DFT results

Formula; Space group; Theory; Result
ScTaO₄; No. 14; r²SCAN; "electron density-of-states effective mass 1.1 mₑ; 300 K effective density of conduction-band states NC 3e+19 per cm³; gap to the next-higher conduction band 0.53 eV; hole mass 2.3 mₑ; hole DOS effective mass 2.4 mₑ; Nv at 300 K 9.5e+19 per cm³"
LiPuH2Cl8; P-1; r2SCAN+rVV10; "electron density-of-states effective mass 25 mₑ; 300 K effective density of conduction-band states NC 3.1e+21 per cm³; energy distance to the next-lowest conduction band with the same spin orientation 0.24 eV; hole mass 9.1 mₑ; hole DOS effective mass 10 mₑ; Nv at 300 K 8.2e+20 per cm³"
Sr₂ZnO₃; No. 71; r²SCAN; "electron density-of-states effective mass 0.74 mₑ; 300 K effective density of conduction-band states NC 1.6e+19 per cm³; gap to the next-higher conduction band 2.50 eV; hole mass 2.2 mₑ; hole DOS effective mass 4.9 mₑ; Nv at 300 K 2.7e+20 per cm³"
NaV₅S₈; No. 8; r²SCAN; "electron density-of-states effective mass 1.4 mₑ; 300 K effective density of conduction-band states NC 4.1e+19 per cm³; energy distance to the next-lowest conduction band with the same spin orientation 0.24 eV; energy offset to the CBM of the other spin channel 0.26 eV; hole mass 2.2 mₑ; hole DOS effective mass 2.6 mₑ"
Fr3ThF7; Cm; r²SCAN; "electron density-of-states effective mass 0.51 mₑ; 300 K effective density of conduction-band states NC 9e+18 per cm³; gap to the next-higher conduction band 1.31 eV; hole mass 16 mₑ; hole DOS effective mass 15 mₑ; Nv at 300 K 1.4e+21 per cm³"
BaSrMgBi₂; No. 36; r2SCAN+rVV10; "electron density-of-states effective mass 0.39 mₑ; 300 K effective density of conduction-band states NC 6.2e+18 per cm³; gap to the next-higher conduction band 0.87 eV; hole mass 0.33 mₑ; hole DOS effective mass 0.48 mₑ; Nv at 300 K 8.4e+18 per cm³"
CsRh₃S₅; No. 12; r²SCAN; "electron density-of-states effective mass 2.8 mₑ; 300 K effective density of conduction-band states NC 1.2e+20 per cm³; gap to the next-higher conduction band 0.11 eV; hole mass 2.1 mₑ; hole DOS effective mass 3.9 mₑ; Nv at 300 K 1.9e+20 per cm³"
Cs2NaIF6; P-1; r²SCAN; "electron density-of-states effective mass 5.1 mₑ; 300 K effective density of conduction-band states NC 2.9e+20 per cm³; gap to the next-higher conduction band 0.14 eV; hole mass 6.9 mₑ; hole DOS effective mass 13 mₑ; Nv at 300 K 1.2e+21 per cm³"